Computed values

Br4Cs2InK (P2/m, no. 10) by GGA-PBEsol -> lattice constant a 8.387 Å, lattice constant b 4.841 Å, lattice constant c 8.395 Å
InTi3 (Pm-3n, no. 223), neutral antisite Ti on the In sublattice, supercell of 32 atoms, under indium-rich conditions by r²SCAN -> formation energy 1.2 eV
Au4HfMn (P4/mmm, no. 123), W replacing Hf, sublattice concentration 1/4 by GGA-PBEsol -> substitution energy 3.2 eV
Ba3MgNbO9Ta (P3m1, no. 156), neutral vacancy on the Ba sublattice (site 1 of 3), cell size N_atoms = 30 by BLYP -> computed widest gap near the Fermi level 2.860 eV, computed gap between filled and empty levels 0.000 eV